Computed values

cyclo-C(CH3)CH2CH2CHCH adsorbed on Rh(111) | rev-vdW-DF2 | d(C_ads–Rh_surf), shortest 2.11 Å | longest C-C bond length in the adsorbate 1.54 Å